Computed values

crystal & symmetry & functional & result \\
\hline
PbGe3STeSe2 & Pm & rev-vdW-DF2 & density 6.070 g/cm³; mean distance to the nearest neighbour 2.590 Å; lattice constant a 4.404 Å; lattice constant b 4.036 Å; lattice constant c 11.43 Å; β of the conventional cell 90.19 ° \\
HfNb2WO8 & Pmmm & PBEsol & density 7.965 g/cm³; mean distance to the nearest neighbour 2.013 Å; lattice constant a 2.939 Å; lattice constant b 6.876 Å; lattice constant c 6.976 Å; mean distance from Nb to its 6 nearest neighbours 2.063 Å \\
Pb4SnTe2S3 & C2/m & PBEsol & density 7.662 g/cm³; mean distance to the nearest neighbour 2.957 Å; lattice constant a 14.18 Å; lattice constant b 4.298 Å; lattice constant c 10.62 Å; β of the conventional cell 119.6 ° \\
Ta2MoWO11 & R3m & PBE+D3(BJ) & density 5.741 g/cm³; mean distance to the nearest neighbour 1.817 Å; lattice constant a 5.677 Å; lattice constant c 25.43 Å; mean distance from Mo to its 4 nearest neighbours 1.773 Å; mean distance from W to its 4 nearest neighbours 1.785 Å \\
ordered NaBiSe0.5S1.5 & Imm2 & LDA & density 5.783 g/cm³; mean distance to the nearest neighbour 2.787 Å; lattice constant a 5.605 Å; lattice constant b 5.671 Å; lattice constant c 11.55 Å; mean distance from S to its 6 nearest neighbours 2.836 Å \\
ordered Sr0.5Ca1.5ScRuO6 & R3 & PBE & density 4.605 g/cm³; mean distance to the nearest neighbour 2.062 Å; lattice constant a 5.636 Å; lattice constant c 27.21 Å; mean distance from Sr to its 12 nearest neighbours 2.833 Å; mean distance from Ca to its 12 nearest neighbours 2.818 Å \\
AlGa2BN4 & Amm2 & PBEsol & density 5.002 g/cm³; mean distance to the nearest neighbour 1.742 Å; lattice constant a 3.020 Å; lattice constant b 6.004 Å; lattice constant c 8.543 Å; mean distance from B to its 4 nearest neighbours 1.689 Å \\
Ba6N2AsP & Fm-3m & r²SCAN & density 5.065 g/cm³; mean distance to the nearest neighbour 2.921 Å; lattice constant a 10.79 Å; mean distance from As to its 12 nearest neighbours 3.815 Å; mean distance from P to its 12 nearest neighbours 3.815 Å \\
ordered Ta0.75Nb0.25W & Pmmm & r²SCAN & density 16.86 g/cm³; mean distance to the nearest neighbour 2.777 Å; lattice constant a 3.225 Å; lattice constant b 4.536 Å; lattice constant c 9.227 Å; mean distance from W to its 8 nearest neighbours 2.789 Å \\
ordered NaTa0.5Nb0.5O3 & R3m & PBEsol & density 5.605 g/cm³; lattice constant a 5.575 Å; lattice constant c 13.73 Å; mean distance from Na to its 12 nearest neighbours 2.800 Å \\
AlIn7Ga4As12 & P1 & PBE & density 5.137 g/cm³; mean distance to the nearest neighbour 2.545 Å; lattice constant a 8.161 Å; lattice constant b 8.458 Å; lattice constant c 10.96 Å; mean distance from In to its 4 nearest neighbours 2.657 Å \\
Zr2V3Zn & R-3m & PBE & density 6.636 g/cm³; mean distance to the nearest neighbour 2.715 Å; lattice constant a 5.092 Å; lattice constant c 13.40 Å; mean distance from V to its 6 nearest neighbours 2.588 Å; mean distance from Zn to its 6 nearest neighbours 2.673 Å \\
InAlS3 & R3c & PBEsol & density 4.106 g/cm³; mean distance to the nearest neighbour 2.420 Å; lattice constant a 6.298 Å; lattice constant c 16.81 Å; mean distance from In to its 6 nearest neighbours 2.607 Å \\
ordered Cs1.5K0.5Ag2TiTe4 & Amm2 & r²SCAN & density 5.110 g/cm³; mean distance to the nearest neighbour 2.952 Å; lattice constant a 15.17 Å; lattice constant b 9.240 Å; lattice constant c 9.209 Å; mean distance from Cs to its 18 nearest neighbours 4.276 Å \\
Ge4O2SeTe & Pm & rVV10 & density 4.930 g/cm³; mean distance to the nearest neighbour 2.262 Å; lattice constant a 4.821 Å; lattice constant b 3.705 Å; lattice constant c 9.978 Å; β of the conventional cell 90.83 ° \\
Al6AsPN4 & Cm & PBE & density 3.315 g/cm³; mean distance to the nearest neighbour 2.006 Å; lattice constant a 5.834 Å; lattice constant b 10.29 Å; lattice constant c 5.404 Å; β of the conventional cell 90.09 ° \\
CeZr3O8 & Pm-3m & PBE & density 6.379 g/cm³; mean distance to the nearest neighbour 2.242 Å; lattice constant a 5.205 Å; mean distance from Ce to its 8 nearest neighbours 2.313 Å; mean distance from Zr to its 8 nearest neighbours 2.235 Å \\
Ag10SbPS8 & Cm & r²SCAN & density 5.939 g/cm³; mean distance to the nearest neighbour 2.425 Å; lattice constant a 12.21 Å; lattice constant b 7.663 Å; lattice constant c 8.897 Å; β of the conventional cell 90.81 ° \\
GeC7 & P-43m & PBE & density 4.491 g/cm³; mean distance to the nearest neighbour 1.656 Å; lattice constant a 3.870 Å; mean distance from C to its 4 nearest neighbours 1.659 Å; mean distance from Ge to its 4 nearest neighbours 1.825 Å \\
YScB4 & Immm & PBEsol & density 4.507 g/cm³; mean distance to the nearest neighbour 2.095 Å; lattice constant a 3.201 Å; lattice constant b 5.545 Å; lattice constant c 7.351 Å; mean distance from Sc to its 12 nearest neighbours 2.603 Å \\
BaSrNiWO6 & F-43m & PBEsol & density 7.504 g/cm³; mean distance to the nearest neighbour 2.113 Å; lattice constant a 7.930 Å; mean distance from Ba to its 12 nearest neighbours 2.804 Å; mean distance from Sr to its 12 nearest neighbours 2.804 Å \\
MgOsO3 & R-3c & PBE & density 8.134 g/cm³; mean distance to the nearest neighbour 1.981 Å; lattice constant a 5.368 Å; lattice constant c 12.89 Å; mean distance from Mg to its 3 nearest neighbours 1.973 Å \\
Ca12Bi2PSb3O3 & Fmm2 & PBEsol & density 4.333 g/cm³; mean distance to the nearest neighbour 2.631 Å; lattice constant a 6.536 Å; lattice constant b 19.56 Å; lattice constant c 16.11 Å; mean distance from Bi to its 9 nearest neighbours 3.273 Å \\
ordered CuI0.25Br0.75 & P-43m & PBEsol & density 5.621 g/cm³; mean distance to the nearest neighbour 2.449 Å; lattice constant a 5.681 Å; mean distance from I to its 4 nearest neighbours 2.530 Å; mean distance from Br to its 4 nearest neighbours 2.438 Å \\
ordered ScTa0.5Nb0.5Ru2Si2 & Pm & r²SCAN & density 7.990 g/cm³; mean distance to the nearest neighbour 2.524 Å; lattice constant a 6.312 Å; lattice constant b 4.010 Å; lattice constant c 7.230 Å; β of the conventional cell 90.03 ° \\
W2MoS6O3 & Cmmm & PBEsol & density 4.309 g/cm³; mean distance to the nearest neighbour 2.114 Å; lattice constant a 9.112 Å; lattice constant b 15.79 Å; lattice constant c 3.770 Å; mean distance from O to its 2 nearest neighbours 1.885 Å \\
GeCSi8 & P1 & PBE & density 2.803 g/cm³; mean distance to the nearest neighbour 2.167 Å; lattice constant a 6.470 Å; lattice constant b 7.486 Å; lattice constant c 8.302 Å; mean distance from Ge to its 4 nearest neighbours 2.383 Å \\
ordered Na0.5Li0.5BaPdH3 & P-3m1 & PBE & density 4.604 g/cm³; mean distance to the nearest neighbour 2.049 Å; lattice constant a 5.978 Å; lattice constant c 6.101 Å; mean distance from Na to its 6 nearest neighbours 2.365 Å; mean distance from Li to its 6 nearest neighbours 2.206 Å \\
SnGeO4 & C2 & PBE & density 3.439 g/cm³; mean distance to the nearest neighbour 1.831 Å; lattice constant a 13.42 Å; lattice constant b 5.230 Å; lattice constant c 9.285 Å; β of the conventional cell 130.9 ° \\
HfSn3Se3S5 & Cm & PBE+D3(BJ) & density 5.480 g/cm³; mean distance to the nearest neighbour 2.596 Å; lattice constant a 12.89 Å; lattice constant b 7.445 Å; lattice constant c 5.883 Å; β of the conventional cell 90.44 ° \\
ordered Li9Si3.5Ge0.5 & P3m1 & PBE & density 1.661 g/cm³; mean distance to the nearest neighbour 2.537 Å; lattice constant a 4.414 Å; lattice constant c 23.36 Å; mean distance from Ge to its 11 nearest neighbours 2.753 Å; mean distance from Si to its 11 nearest neighbours 2.757 Å \\
ordered RuTe1.25Se0.75 & R3 & PBEsol & density 8.852 g/cm³; mean distance to the nearest neighbour 2.556 Å; lattice constant a 8.832 Å; lattice constant c 10.66 Å; mean distance from Te to its 4 nearest neighbours 2.628 Å; mean distance from Se to its 4 nearest neighbours 2.572 Å \\